Computed values

InGaZnO<sub>4</sub> (amorphous, 6.9 surface OH per nm²), C atom (bonded to 3 H and Si; one of 2 alike) of intact adsorbed SiMe2(NMe2)2, coverage 0.86 × 10¹⁴ cm⁻²
functional: r2SCAN on r2SCAN+rVV10 geometries
remark: one small patch, and a learned potential made the glass; the surface is metastable, as it has a lower form; a bond of the surface opens
C Bader charge (ground state): -0.84 e
final-state Bader charge of C, including the core-hole charge: -1.46 e
adsorbate Bader electron gain in the core-hole state (overstates charge transfer): 0.11
peak-to-peak variation of the initial-state carbon 1s shift among like atoms: 0.28 eV

the gas-phase dissociation Si(NH2)(OMe) → Si(OMe) + NH2
functional: r2SCAN-D4//ωB97X-D3(BJ)
remark: not checked against measurements
BDE(0 K): 4.26 eV

gas-phase protolysis Si(CH3)3(N(CH3)2) + N2H4 → Si(CH3)2(N(CH3)2)(NHNH2) + CH4
functional: transition-state theory with Eckart tunneling on ωB97M-V//ωB97X-D3(BJ)
remark: this method missed its lab check on rates
base-10 logarithm of the limiting high-pressure rate constant k<sub>∞</sub> in cm³ molecule⁻¹ s⁻¹ at 100 °C: -42.0
base-10 logarithm of the limiting high-pressure rate constant k<sub>∞</sub> in cm³ molecule⁻¹ s⁻¹ at 200 °C: -36.4
base-10 logarithm of the limiting high-pressure rate constant k<sub>∞</sub> in cm³ molecule⁻¹ s⁻¹ at 300 °C: -32.7
base-10 logarithm of the limiting high-pressure rate constant k<sub>∞</sub> in cm³ molecule⁻¹ s⁻¹ at 400 °C: -30.0

TaCl<sub>3</sub> adsorbate on TaSi<sub>2</sub>(10-12), Si-terminated
functional: rev-vdW-DF2
remark: the surface itself rearranges
minimum adsorbate–surface Ta–Si distance: 2.58 Å
nearest-neighbor distance from adsorbate Ta to surface Ta: 2.97 Å
minimum adsorbate–surface Cl–Ta distance: 2.57 Å
max. Ta-Cl bond length (adsorbate): 2.49 Å

amorphous SiO2 with 4.1 OH per nm², reaction O-H* + Ir(acac)3 → O-Ir(acac)2* + Hacac (Ir(acac)3 = tris(acetylacetonato)iridium) at a full inhibitor layer of (dimethylamino)trimethylsilane (bound by SiMe3(NMe2) + H* → SiC3H9* + C2H7N; 2.8 per nm²), less one molecule per cell,, 1.45 nm² cell
functional: rev-vdW-DF2//r2SCAN+rVV10
remark: not checked against measurements; one patch of a glass that a learned potential made; the slab has a lower form
ΔE, separated reactants → adsorbed products: 0.68 eV
ΔE, separated reactants → separated products: 1.45 eV

gaseous LaMe2(OH)⁻, doublet, anion of: hydroxodimethyllanthanum
functional: ωB97X-D3(BJ)
Hirshfeld atomic charge of La: 0.24 e
q<sub>Hirshfeld</sub> per Me ligand: -0.43 e
OH group charge (Hirshfeld): -0.38 e
Hirshfeld spin density on La: 0.93
Hirshfeld spin density on each methyl ligand: 0.03
Hirshfeld ρ<sub>s</sub>(OH ligand): 0.01

aqueous-phase ligand exchange [Cu(H<sub>2</sub>O)<sub>6</sub>]²⁺ + CH<sub>2</sub>N<sub>5</sub>⁻ → [Cu(CH<sub>2</sub>N<sub>5</sub>)(H<sub>2</sub>O)<sub>5</sub>]⁺ + H<sub>2</sub>O, ligand, in any protonation state: 5-aminotetrazolate
functional: ωB97M-V/SMD//B3LYP-D4 with 12 explicit outer waters
remark: this method missed its lab check; the method's mean absolute error on like measurements is 1.8 log units; a structure keeps a stray imaginary mode
common logarithm of the equilibrium binding constant at 25 °C: 5.7
ΔG° of reaction at 25 °C: -32.5 kJ mol⁻¹

SiHOH* fragmentation step giving OH* + SiH* on an Mo(321) slab
functional: r2SCAN+rVV10//rev-vdW-DF2
remark: not checked against measurements
reaction energy relative to isolated adsorbed species, without coadsorbate interactions: -0.85 eV

InMe3 adsorbed on hydroxylated monoclinic HfO2(-111), with 2.3 terminal OH and 2.3 bridging OH per nm², coverage 0.76 per nm², intact
functional: RPA@PBEsol//r2SCAN+rVV10
remark: not checked against measurements
adsorption energy (negative if bound): -1.10 eV

the Σ25 (534)[11-2] symmetric tilt grain boundary in CsCl-type NiAl
functional: PBEsol + Landauer transport
remark: the same calculation in r2SCAN missed its lab check on pure metals' clean boundaries
specific resistance: 0.535 fΩ m²
average probability of electron reflection: 36.4 %
Landauer conductance per unit area: 0.6804 ×10¹⁵ S/m²

Ge-substituted perovskite BaTiO<sub>3</sub> (1 Ge on Ti sites per 8 formula units), stress-free R3m crystal, a ≤ b ≤ c along the pseudocubic cell edges
functional: GGA-PBEsol
remark: the same calculation in r2SCAN+rVV10 missed its lab check; the cell is polar, so this may be a frozen ferroelectric's response
wavenumber of the soft transverse optical phonon polarised along a: 167 cm-1
ω<sub>soft</sub> (E ∥ b): 167 cm-1
soft-mode frequency ω<sub>s</sub> in the c direction: 167 cm-1
ratio of the soft-mode dielectric strength to the ionic permittivity along a: 0.32
relative contribution of the soft mode to the lattice dielectric constant along b: 0.32
relative contribution of the soft mode to the lattice dielectric constant along c: 0.32

a-Si<sub>3</sub>N<sub>4</sub> slab terminated by NH<sub>2</sub> (4.3 nm⁻²) and NH (4.3 nm⁻²), tetrakis(dimethylamido)titanium adsorbed on a full inhibitor layer of acetic acid (bound by AcOH + NH2* → C2H3O2* + NH3; 4.3 per nm²), less one molecule per cell,, 1.16 nm² periodic slab model
functional: transition-state theory on rev-vdW-DF2//r2SCAN+rVV10
remark: not checked against measurements; one patch of a glass that a learned potential made; the slab has a lower form; with estimated vibrations
log10[k<sub>des</sub>,mol (s⁻¹)] at 150 °C: 11.8

isolated system of one neutral sulfur atom and one neutral selenium atom, lowest electronic state found, interaction energy divided by the bare nuclear Coulomb repulsion
functional: scalar-relativistic r2SCAN
remark: not checked against measurements
screening function φ(0.5 Å): 0.0694
screening function φ(0.6 Å): 0.0460
screening function φ(0.7 Å): 0.0315
screening function φ(0.8 Å): 0.0226
screening function φ(0.9 Å): 0.0166
screening function φ(1 Å): 0.0122

α-Ga2O3 (R-3c), As on Ga's site, neutral, 1e20 defects/cm³
functional: r2SCAN + T-matrix and Boltzmann transport
remark: this method missed its lab check
mean phonon-defect scattering rate τ⁻¹ at 1.5 THz from the mass perturbation V<sub>M</sub> alone: 0.0014 ns⁻¹
mean phonon-defect scattering rate τ⁻¹ at 2 THz from the mass perturbation V<sub>M</sub> alone: 0.0051 ns⁻¹
mean phonon-defect scattering rate τ⁻¹ at 3 THz from the mass perturbation V<sub>M</sub> alone: 0.040 ns⁻¹
mean phonon-defect scattering rate τ⁻¹ at 4 THz from the mass perturbation V<sub>M</sub> alone: 0.30 ns⁻¹
mean phonon-defect scattering rate τ⁻¹ at 6 THz from the mass perturbation V<sub>M</sub> alone: 0.51 ns⁻¹
mean phonon-defect scattering rate τ⁻¹ at 8 THz from the mass perturbation V<sub>M</sub> alone: 0.67 ns⁻¹

a single O adatom on bare TiN(100)
functional: rev-vdW-DF2
remark: not checked against measurements
adatom adsorption energy, E<sub>ads</sub> = E(slab+atom) − E(slab) − E(atom): -6.105 eV

an N dangling bond (backed by two Si) near the interface of Si3N4 on Si(001), 0.7 Å into the Si from interface 1, Fermi level at the VBM of Si, against H2 molecules
functional: r²SCAN
remark: one site in one model; not checked against measurements
formation energy relative to the H-passivated site (q = +1): 2.10 eV
formation energy relative to the H-passivated site (q = -1): 1.58 eV